Calculated properties

Ga on Si's site next to Pt on Si's site in diamond cubic Si in Fd-3m (net spin 0 μB at charge +1 and 1 μB at charge 0) was studied in r²SCAN (remark: such barriers missed their lab check, and real ones can be far lower), where its ΔEb for e⁻ capture (Marcus), initial charge state +1 equals 0.40 eV, its classical hole trapping barrier from configuration-coordinate potential energy curves, defect charge 0 before capture equals 0.11 eV and its Marcus barrier for hole capture in charge state 0 equals 0.10 eV. Within r2SCAN-D4//ωB97X-D3(BJ), O⁻ production by DEA to gas-phase MoOS₂ with MoS₂ as the neutral fragment (remark: not checked against measurements) is found to have a thermochemical onset at 0 K of 4.54 eV. Within RPBE//rev-vdW-DF2, the splitting of adsorbed CH₃F into adsorbed CH₃ and one fluorine adatom on the nitrogen-terminated (101̄1) plane of epsilon-phase TaN (remark: not checked against measurements) is found to have a reaction energy for separately adsorbed reactants and products of -3.01 eV. A Zn atom (bonded to 4 O; 3.02 Å from the defect) at an O vacancy holding two H (charge 0; as two H on metals; the missing O was bonded to 2 In and 1 Ga; nearest metals Ga at 1.7 Å, In at 2.0 Å, In at 2.4 Å, Ga at 3.3 Å and Zn at 3.8 Å) in low-density a-InGaZnO₄ model with ρ = 4.75 g·cm⁻³ was studied in HSE06 on r2SCAN geometries (remark: such values missed their lab check; a learned potential made the glass), where its C_Q(⁶⁷Zn) equals 31.6 MHz. gaseous Zr(NMe2) (name: (dimethylamido)zirconium) was studied in ωB97M-V//ωB97X-D3(BJ) (remark: a ground state's spin is unsure), where its Zr 5s character of the orbital vacated on vertical ionization equals 86 %, its Zr 4d character of the orbital vacated on vertical ionization equals 9 %, its weight of the vertical-ionisation hole orbital outside the span of the occupied free-atom shells equals 4 % and its rms radius of the hole orbital for vertical ionization equals 2.1 Å. the gas-phase ion-pair formation e⁻ + i-C3F7OCH3 → CH3OCFCF3⁺ + CF3⁻ + e⁻ (parent molecule: heptafluoroisopropyl methyl ether) was studied in r2SCAN-D4//ωB97X-D3(BJ) (remark: not checked against measurements), where its thermochemical onset at 0 K equals 9.46 eV. a pair of neutral Fe and Cu atoms in vacuum (spin-polarized (unrestricted), lowest state found) was studied in scalar-relativistic r2SCAN, where its ⟨S²⟩ at 1.2 Å equals 3.76, its ⟨S²⟩ at 1.3 Å equals 8.77, its ⟨S²⟩ at 1.4 Å equals 8.78, its ⟨S²⟩ at 1.5 Å equals 8.78, its ⟨S²⟩ at 1.6 Å equals 8.78 and its ⟨S²⟩ at 1.8 Å equals 8.79. A free-standing (100) slab, 0.72 nm thick, of Cu in Fm3̄m (thickness: 4 atomic layers, top-side adsorbate: ordered O at 7.8 atoms/nm², temperature: 300 K, transport direction: [011]) was studied in PBEsol on rescaled r2SCAN geometries (remark: not checked against measurements), where its Sharvin conductance per unit width equals 7.57 G₀/nm, its Sharvin conductance per unit area equals 0.823 ×10¹⁵ S/m², its Sharvin conductance per unit area relative to the bulk value equals 0.696, its bulk-normalized conductivity (CRTA, same τ as bulk) equals 0.546 and its G_bal/G_bal,clean along the same crystal direction equals 0.667. Within HSE06 (relaxed in HSE06), an O vacancy in amorphous Ga-Zn oxide (Ga:Zn = 1:5) (remark: a learned potential made the glass; not checked against measurements) is found to have a standard deviation over samples of the barrier to long-range migration out of the deepest site, charge state +2 of 0.16 eV. Pca2₁ ZrO₂ with an uncompensated oxygen-vacancy concentration of 1.56% of the O sublattice (single-domain (001)-oriented film, 0% biaxial strain, Zr₃₂O₆₃ supercell, axis 1 along the long axis, axis 3 along the polarization referenced to fluorite) was studied in r2SCAN+rVV10 (remark: not checked against measurements), where its elastic constant C11 equals 375 GPa, its elastic constant C22 equals 380 GPa, its elastic constant C33 equals 356 GPa, its elastic constant C23 equals 121 GPa, its elastic constant C13 equals 110 GPa and its elastic constant C12 equals 148 GPa. Within optB88-vdW//r2SCAN+rVV10, the reaction Ru(acac)3 → Ru(acac)2* + acac* (Ru(acac)3 = tris(acetylacetonato)ruthenium) on amorphous TiO₂ surface bearing 4.1 OH groups per nm² (slab cell with a surface area of 1.46 nm²) (remark: not checked against measurements; one patch of a glass that a learned potential made) is found to have a final-state energy with products adsorbed, relative to reactants at infinite separation of -1.10 eV. Within r²SCAN, an O atom (bonded to 1 In, 2 Ga and 1 Zn; 3.57 Å from the defect) at an O vacancy holding one H (charge -1; as H on metal; the missing O was bonded to 2 In and 2 Ga; nearest metals Ga at 2.0 Å, In at 2.1 Å, In at 2.2 Å, Ga at 2.2 Å and In at 3.5 Å) in amorphous In-Ga-Zn oxide (In:Ga:Zn = 3:2:1) (remark: not checked against measurements; a learned potential made the glass; metals trap two of the electrons, and in HSE06 such forms are almost never as stable as charge +1; without the cell's charged background, about 0.2 eV higher per unit of positive charge; with the core hole its sign may differ) is found to have an O 1s binding energy shift without final-state effects, relative to the O average in the defect-free film of 0.45 eV and an initial-state O 1s core-level shift (CLS) from the same atom's binding energy in the pristine structure of -0.07 eV. ZrO₂ + 3.12 at.% Mg (cation basis), orthorhombic Pbca, antipolar, with 1.56% of O sites empty to balance the dopant charge (epitaxial constraint: polar phase (111), biaxial strain +3%, orientation of lowest energy for this phase, 1 SQS, Zr₃₁MgO₆₃) was studied in GGA-PBEsol (remark: not checked against measurements), where its smallest pseudocubic lattice constant equals 5.101 Å, its intermediate pseudocubic lattice constant equals 5.132 Å and its longest pseudocubic axis equals 5.316 Å. Within HSE06 on r2SCAN geometries, an In atom (neighbours O at 2.07, 2.07, 2.16, 2.19 and 2.26 Å; nearest metal Ga at 3.02 Å; 2.3 Å from the defect) at an O vacancy (charge +1; the missing O was bonded to 1 In and 2 Ga; nearest metals Ga at 1.8 Å, In at 2.3 Å, Ga at 2.6 Å, Ga at 3.4 Å and Ga at 3.8 Å) in non-crystalline In–Ga–Zn oxide with [In]:[Ga]:[Zn] = 2:3:1 (remark: not checked against measurements; a learned potential made the glass; this method's Ga and In couplings were 30 to 70% too small in two measured radicals; the isotropic part lacks core polarization; this form is never the stable one in HSE06) is found to have an A_iso(¹¹⁵In) of 391 MHz, a principal ¹¹⁵In hyperfine coupling constant of least magnitude of 378 MHz, a ¹¹⁵In A-tensor principal value (middle by absolute value) of 379 MHz and a ¹¹⁵In hyperfine interaction along the principal axis of strongest coupling of 416 MHz. Within B2GP-PLYP-D3(BJ)//ωB97X-D3(BJ), the dipolar dissociation (DD) channel e⁻ + LuI₂ → I⁻ + [LuI]⁺ + e⁻ (gas phase) (remark: not checked against measurements) is found to have a thermochemical onset at 0 K of 6.98 eV. Within optB88-vdW//rev-vdW-DF2, Mo(321) with adsorbed BH₂I (remark: the same calculation in rev-vdW-DF2 missed its lab check on binding energies) is found to have a harmonic ΔG_ads at 200 °C, 10 Pa of -1.92 eV, a harmonic ΔG_ads at 300 °C, 10 Pa of -1.66 eV and a harmonic ΔG_ads at 400 °C, 10 Pa of -1.40 eV. bond scission in C₂H₂* forming CHC* + H* on Al-terminated θ-CuAl₂(001) after preadsorption of 13.7 O atoms nm⁻² (lateral cell area: 1.46 nm²) was studied in harmonic transition-state theory on rev-vdW-DF2 (remark: this method missed its lab check on clean surfaces' barriers; the layer has a lower arrangement that the search missed; the surface itself rearranges; counts from the reactant's rearranged layer; may include a further rebuilding of the surface), where its decadic logarithm of the reactive sticking coefficient at 300 °C in the absence of blocking by the layer equals -8.4. Within PBE0-D3(BJ)/SMD//B3LYP-D4, Ge–Si bond cleavage in Ge(OH)₂F-SiH₃ (a cluster model of SiGe) by HF₂⁻ in aqueous solution (3 additional explicit water molecules, 1 M etchant, associative mechanism) (remark: this method missed its lab check; the change with temperature is unreliable; B3LYP-D4 and ωB97M-V disagree, so the saddle may be misplaced; ωB97M-V's barriers for Ge and SiGe are far above those from measured etch rates) is found to have a log10 of the per-bond transition state theory rate in s⁻¹ at 80 °C in 1 M etchant of -11.9. Within GGA-PBEsol, diffusion of the Sc vacancy along the coincidence interface of Al3Sc(111) with N-terminated TiN(111) (1:4 lattice match, 0° rotation, strains of -3.4% and -3.4% in TiN) (remark: the same calculation in r2SCAN missed its lab check; an idealized interface) is found to have an Em along [101̄] of 2.64 eV, an Em along [1̄21̄] of 2.64 eV, a lowest-direction migration energy relative to bulk of -0.88 eV and a migration barrier in the easiest direction minus the bulk's, plus the segregation energy of -1.14 eV. the appearance of O⁺ from gaseous PdOF under electron impact (co-products: PdF + 2 e⁻) was studied in B2GP-PLYP-D3(BJ)//ωB97X-D3(BJ) (remark: not checked against measurements), where its thermochemical onset at 0 K equals 16.37 eV. RuCl₂(CO)₃* + Zn(C₂H₅)* → Zn(C₂H₅)Cl* + RuCl(CO)₃* on Ru(0001) was studied in r2SCAN+rVV10//rev-vdW-DF2 (remark: the same calculation in rev-vdW-DF2 missed its lab check; only an estimate, as no saddle converged; a reactant or product has no intact minimum), where its Ea relative to separately adsorbed reactants equals 0.84 eV. Within LDA, polar orthorhombic (Pca21) Hf₀.₅Zr₀.₅O₂ (single-domain (111) epitaxial film at +3% in-plane biaxial strain, single Hf₁₆Zr₁₆O₆₄ SQS, 1 ∥ long axis, 3 ∥ polarization defined relative to the fluorite phase) (remark: not checked against measurements) is found to have an elastic constant C44 of 80 GPa, an elastic constant C55 of 64 GPa and an elastic constant C66 of 107 GPa. the reaction SiCl3F* → SiCl2F* + Cl* on Si-terminated Mo3Si(110) was studied in rev-vdW-DF2 (remark: not checked against measurements), where its reaction energy for separately adsorbed reactants and products equals -1.11 eV. Within HSE06 ΔSCF, a Si atom (bonded to 1 F at 1.58 Å and 3 O at 1.60 to 1.62 Å; bonded to the added F; 3.6 Å into the amorphous SiO2 from the interface) at a Si dangling bond (backed by three O) with added F (charge 0; 3.9 Å into the amorphous SiO2 from the interface) in a stack of SiO₂/Si(001) stack (structure 3) (remark: atoms' shifts narrowly missed their lab check; one small model of the interface; the frozen core made Si's shifts 12% too large in test molecules; includes this model's interface dipole) is found to have a silicon 2p core-electron binding energy relative to its average inside the Si with the defect absent of 4.54 eV. Within ωB97M-V/SMD//B3LYP-D4, the second intermediate in the aqueous oxidation of the Si-Si bond of SiH2(OH)-Si(SiH3)(GeH3)2 (a cluster model of SiGe) by H2O2 (3 further explicit waters, etchant at 1 mol/L, multistep oxidation; at this point: adduct) is found to have a WBI of the Si–Si bond to the leaving group of 0.94, a partial charge on the central Si from IAO population analysis of 0.84 e and an IAO charge on the leaving Si of -0.12 e. Within r2SCAN+rVV10, an α-In2Se3-type monolayer of In2S3 (at -1% biaxial strain, uniform polarization reversal at fixed lattice, starting with the fourfold metal below and sixfold above, s is the path length over all atoms) (remark: not checked against measurements) is found to have a height of the middle anion above the metals' mean at s = 0.38 Å of 0.36 Å, a height of the middle anion above the metals' mean at s = 0.68 Å of 0.33 Å, a height of the middle anion above the metals' mean at s = 0.99 Å of 0.29 Å, a height of the middle anion above the metals' mean at s = 1.4 Å of 0.22 Å, a height of the middle anion above the metals' mean at s = 1.95 Å of 0.10 Å and a height of the middle anion above the metals' mean at s = 2.39 Å of 0.00 Å. Substitutional P on the O site in O₃W in P2₁/c (4e position, CN = 2 (W), average neighbour distance 1.97 Å) was studied in r²SCAN, where its distance between P and its nearest neighbor O in the +3 charge state equals 1.66 Å and its distance of the P atom from the lattice site, charge +3 equals 1.56 Å. V_Si near the Si₄O₅N₂/Si(001) interface (1.8 Å into the Si from interface 2, Si coordination 4) was studied in TASK (remark: one site in one model; one charge is only metastable; includes a wider rearrangement of the stack; not converged with the cell's size; the same calculation in HSE06 missed its lab check), where its energy of the +2/+1 charge transition level above the valence-band maximum of silicon equals -0.85 eV, its energy of the +1/0 charge transition level above the valence-band maximum of silicon equals -0.15 eV and its energy of the -1/-2 charge transition level above the valence-band maximum of silicon equals 1.15 eV. Sc-doped wurtzite GaN with Sc on 33.3% of cation sites ((0001)-oriented film at 0% biaxial strain, single Ga₃₂Sc₁₆N₄₈ special quasirandom structure) was studied in LDA (remark: not checked against measurements), where its longitudinal bulk acoustic wave velocity along the c axis, open circuit equals 7.02 km s⁻¹. Within rev-vdW-DF2 with spin-orbit coupling, a vdW heterostructure of one WS₂ layer atop two MoS₂ layers stacked AbA CaC AbA (stacking listed bottom to top, anions in uppercase, layers strained to a common in-plane lattice constant) (remark: not checked against measurements) is found to have a VBM at Γ relative to the vacuum level above of -5.555 eV, a VBM weight on layer 1 from the bottom of 16 %, a VBM weight on layer 2 from the bottom of 51 %, a VBM weight on layer 3 from the bottom of 33 %, a CB edge position (0.53 of the way from the zone centre to K) vs. top vacuum level of -4.511 eV and a contribution of layer 1 from the bottom to the conduction band minimum of 27 %. An ordered monolayer of the thiol C6HF5S (R-SH → RS* + H*, R = pentafluorophenyl, H* on a surface anion) on bare α-Al2O3(0001) (2.56 molecules per nm², 1 per cell) was studied in optB88-vdW on rev-vdW-DF2 geometries (remark: this kind of calculation missed its lab check; such changes were mostly too negative), where its work function shift ΔΦ on coating (vacuum-level step, excluding band bending) equals 0.61 eV. Within rev-vdW-DF2, an adlayer of CN on Al/Rh-terminated RhAl(110) (1.01 nm² cell) (remark: may be far too high, as forms that rebuild the surface were set aside) is found to have a work function at an adsorbate density of 11.9 nm⁻² of 8.29 eV, a q_Bader per adsorbate (average, 11.9 nm⁻²) of -0.70 e, a work function at an adsorbate density of 13.8 nm⁻² of 8.82 eV and a q_Bader per adsorbate (average, 13.8 nm⁻²) of -0.58 e.